With DFT (r2SCAN), we obtain for a neutral Ru vacancy in Ba2RuH6 (Fm-3m) (36-atom cell) a mean outward shift of the defect site's first shell of neighbours of 0.434 Å and a largest shift of a host atom of 0.434 Å.
With hybrid DFT (HSE06), we obtain for sulfur incorporated on the nitrogen sublattice (SN) in Ga₅NPAs₃ (Imm2) (1 out of 5) a calculated widest gap near the Fermi level of 0.906 eV and a calculated gap between filled and empty levels of 0.000 eV.
Calculations on a W₄NbTa(11-20) slab (P-3m1) (slab thickness = 9.0 Å) with hybrid DFT (HSE06) (remark: doubtful: it includes the strain energy of another functional's geometry) yield a surface energy of 3.33 J/m2.
With hybrid DFT (HSE06), we obtain for Li₃NaH₄Se₄ (P2) a transverse speed of sound in a polycrystal of 1.508 km/s and an elastic Debye temperature of 185.7 K.
Calculations on an AuLaGe(11-20) slab (P-6m2) (slab thickness = 11.0 Å) with DFT (PBEsol) yield a surface energy of 1.23 J/m2.
Calculations on a Ga₄Rh(001) slab (P-42₁c) (slab thickness = 6.5 Å) with HSE12 (remark: doubtful: it includes the strain energy of another functional's geometry) yield a surface energy of 1.17 J/m2.
Calculations on Ga substituting for Sn in Cu2CdSnS2Se2 (C2) (1 in 4) with DFT (PBEsol) yield a substitution energy of -0.55 eV.
With DFT (PBEsol), we obtain for an Al₃Fe₈(10-11) slab (R-3m) (slab thickness = 10.3 Å) a density of states within about 0.2 eV of the Fermi level of 0.825 states/eV per atom, a spin polarisation near the Fermi level of -35.19 % and a largest spin moment on one atom of 2.648 μB.
With MACE-MPA-0 (machine-learned potential), we obtain for NiCoRu (C2/m) a shear modulus (Hill average) of 121.3 GPa, a Young's modulus (Hill average) of 309.5 GPa, a Poisson's ratio (Hill average) of 0.276, a longitudinal speed of sound in a polycrystal of 6.244 km/s, a transverse speed of sound in a polycrystal of 3.473 km/s and an elastic Debye temperature of 502.4 K.
Calculations on a neutral vacancy on the arsenic sublattice (VAs) in BiY₄AsTe₂ (P2/m) (32-atom supercell) with DFT (PBEsol) yield a density of states within about 0.4 eV of the Fermi level of 0.443 states/eV per atom.
With HSE12s, we obtain for a FeAs₄(010) slab (C2/m) (slab thickness = 11.2 Å) a calculated band gap of 0.27 eV.
Calculations on carbon incorporated on the boron sublattice (CB) in Cu₂Rh₄Sc₂B (I4/mmm) (1 out of 4) with DFT (PBEsol) yield a density of states within about 0.4 eV of the Fermi level of 0.306 states/eV per atom.
Calculations on Sn₂GaIn₉ (P4/mmm) with HISS yield a density of states within about 0.4 eV of the Fermi level of 0.426 states/eV per atom.
With DFT (PBEsol), we obtain for TiSiC2 (R3m) a lowest optical phonon at the zone centre (negative if imaginary) of 63.67 cm⁻¹.
With hybrid DFT (HSE06), we obtain for iron incorporated on the palladium sublattice (FePd) (site 2 of 4) in Pd₉Y₂Te (P4/mmm) (1 out of 36) a net spin moment of the cell of 4.379 μB and a largest spin moment on one atom of 3.644 μB.
Calculations on a neutral Sn vacancy (5-fold site) in Pb2CdSn3S6 (P-1) (36-atom cell, from the pure elements) with PET-OMat-S (machine-learned potential) yield a formation energy of 1.01 eV.
With DFT (r2SCAN), we obtain for a Pt₂TaSi₃(110) slab (Pmc2₁) (slab thickness = 10.0 Å) a work function of 4.90 eV.
With DFT (PBEsol), we obtain for N substituting for O in CaOF (C2/m) (12.5% N) a net spin moment of the cell of 1 μB and a largest spin moment on one atom of 0.353 μB.
Calculations on a neutral vacancy on the magnesium sublattice (VMg) in Zr₃MgC₂ (P6₃/mmc) (36-atom supercell, elemental reference states) with DFT (PBEsol) yield a formation energy of 1.70 eV.
Calculations on Cu₃Ge (Pm-3m) with optPBE-vdW (remark: doubtful: it includes the strain energy of another functional's geometry) yield a formation energy of 0.07 eV/atom.
With rMS-RPBEl, we obtain for a RuB(100) slab (I4₁md) (slab thickness = 8.5 Å) a work function of 4.41 eV.
With rVV10, we obtain for Te substituting for I (site 2 of 3) in ZrI2Cl (Amm2) (1 in 16) a substitution energy of 0.61 eV.
Calculations on As substituting for Ge in TiRuGe (Pnma) (1 in 8) with optB88-vdW yield a density of states within about 0.4 eV of the Fermi level of 0.608 states/eV per atom.
With EAM (force field), we obtain for AlPt₂ (Pnma) (remark: doubtful: it relaxed to a cell whose proportions differ from the given one's by over 8%) a bulk modulus of 227 GPa.
Calculations on a neutral vacancy on the scandium sublattice (VSc) in Zn₃CuSc₃Si₂ (P31m) (27-atom supercell, elemental reference states) with BEEF-vdW (remark: doubtful: it includes the strain energy of another functional's geometry) yield a formation energy of 3.19 eV.
Calculations on a CuNiYLa(110) slab (Amm2) (slab thickness = 8.5 Å) with hybrid DFT (HSE06) yield a density of states within about 0.2 eV of the Fermi level of 0.800 states/eV per atom.
With DFT (PBEsol), we obtain for tin incorporated on the iridium sublattice (SnIr) in A15 IrCr₃ (doped with 12.5% tin) a density of states within about 0.4 eV of the Fermi level of 1.267 states/eV per atom.
With DFT (PBEsol), we obtain for the (110) surface of CrFe2Al (P4/mmm) (3.9 Å film) (remark: doubtful) a surface energy of 2.57 J/m2.
Calculations on a neutral Si-on-Ge antisite in Sc3Ni4Ge2Si2 (Immm) (33-atom cell) with DFT (PBEsol) yield a density of states within about 0.4 eV of the Fermi level of 0.525 states/eV per atom.
Calculations on a neutral vacancy on the indium sublattice (VIn) (site 3 of 8) in In₈P₅As₃ (P3m1) (48-atom supercell, elemental reference states) with MACE-MPA-0 (machine-learned potential) yield a formation energy of 2.60 eV.
Calculations on Au2CuAgIn4Te8 (Amm2) with PET-OMAD-S+D3(BJ) (machine-learned potential) yield a highest zone-centre vibration of the computed cell of 191.1 cm⁻¹ and an energy of mixing from AuCuIn2Te4 and AuAgIn2Te4 in the I-42m structure of 1.418 meV/atom.
With r2SCAN+SOC, we obtain for Au substituting for In in Nb3In (Pm-3n) (12.5% Au) a density of states within about 0.4 eV of the Fermi level of 1.196 states/eV per atom.